{"formula": "Rb2PdHg2Cl8", "sg": "C2/m", "case": "+2.25% shear strain between [010] and [001]", "xc": "r2SCAN", "remark": "without LO-TO splitting", "highest zone-center phonon frequency [cm-1]": 342}
{"formula": "GaLiSi2O6", "sg": "C222, #21", "case": "on the lattice of LiAlSi2O6", "xc": "SCAN+rVV10", "computed band gap [eV]": 5.1}
{"formula": "Sn2AuNi", "sg": "P-3m1, #164", "xc": "PBEsol", "remark": "without LO-TO splitting", "highest zone-center phonon frequency [cm-1]": 227}
{"formula": "AuCu3Sb8", "sg": "C2/m, #12", "xc": "r2SCAN", "volume [Å³/atom]": 24}